DFT results

Within DFT-PBEsol, SnSi2Ge3 (Imm2) is found to have a formation energy of 0.0 eV per atom.
Within DFT (LDA), CdZnSSe (No. 26) (remark: doubtful: it includes the strain energy of another functional's geometry) is found to have a formation energy of -0.6 eV per atom.
Within PBE+D3(BJ), tetrachlorostannane (SnCl4) (No. 13) is found to have a formation energy of -1.0 eV per atom.
Within vdW-DF-C09, Ta2AsP (Imm2) (remark: doubtful: it includes the strain energy of another functional's geometry) is found to have a formation energy of -0.7 eV per atom.
ordered Mg0.5Hg0.5Se (No. 160) was studied in rVV10 (remark: doubtful: it includes the strain energy of another functional's geometry), where its formation energy equals -0.7 eV per atom.
Li3Al2 (No. 166) was studied in DFT (LDA) (remark: doubtful: it includes the strain energy of another functional's geometry), where its formation energy equals -0.2 eV per atom.
Within SevenNet-0 (machine-learned potential), MoReS4 (No. 6) (remark: doubtful: it includes the strain energy of another functional's geometry) is found to have a formation energy of -0.6 eV per atom.
Within PET-OMat-S (machine-learned potential), W2Nb2SeS3Te4 (No. 156) (remark: doubtful: it includes the strain energy of another functional's geometry) is found to have a formation energy of -0.5 eV per atom.
CoCu5 (No. 10) was studied in RPBE (remark: doubtful: it includes the strain energy of another functional's geometry), where its formation energy equals 0.1 eV per atom.
Within DFT-r2SCAN, arsenious sulfide (As2S3) (No. 2) (remark: doubtful: it includes the strain energy of another functional's geometry) is found to have a formation energy of -0.2 eV per atom. Experimentally, As2S3 (orpiment, P21/c) has a formation enthalpy of -96.2 kJ/mol (298.15 K).
A sheet of α-PtO2 (P-3m1) (1 layer) was studied in SevenNet-l3i5+D3(BJ) (machine-learned potential), where its formation energy equals -0.3 eV per atom.
Within MACE-MPA-0 (machine-learned potential), Ba2SrPbO (No. 123) is found to have a formation energy of -1.4 eV per atom.
Within SevenNet-l3i5 (machine-learned potential), CeSnO4 (No. 141) is found to have a formation energy of -2.3 eV per atom.
Within PET-OMat-S (machine-learned potential), an ultrathin sheet of Mo2ReS5Se (No. 8) (1L) (remark: doubtful: it includes the strain energy of another functional's geometry) is found to have a formation energy of -0.7 eV per atom.
Within DFT-PBE, Al6P2As3Sb (No. 8) (remark: doubtful: it includes the strain energy of another functional's geometry) is found to have a formation energy of -0.5 eV per atom.
Pt3SeS5 (No. 146) was studied in MACE-MPA-0+D3(BJ) (machine-learned potential) (remark: doubtful: it relaxed to a cell whose proportions differ from the given one's by over 8%), where its formation energy equals -0.4 eV per atom.